Calculations on CsTlSe2 (#140) with r²SCAN+rVV10 yield a magnetic moment per atom of 0.0 μB per atom.
With r²SCAN+D3, we obtain for Br (#166) a magnetic moment per atom of 0.0 μB per atom.
Calculations on Ru2SiS4 (Fd-3m) with r²SCAN yield a magnetic moment per atom of 0.0 μB per atom.
Calculations on Ta2VCo3 (P63/mmc) with r²SCAN (remark: the magnetic order is undecided) yield a magnetic moment per atom of 0.2 μB per atom.
Calculations on CsSrLuCl6 (#163) with GGA-PBE yield a magnetic moment per atom of 0.0 μB per atom.
Calculations on CsInSe2 (#71) with r²SCAN+rVV10 yield a magnetic moment per atom of 0.0 μB per atom.
With r²SCAN+rVV10, we obtain for K2CaSe2 (#164) a magnetic moment per atom of 0.0 μB per atom.
Calculations on CsNbO3 (#99) with r²SCAN yield a magnetic moment per atom of 0.0 μB per atom.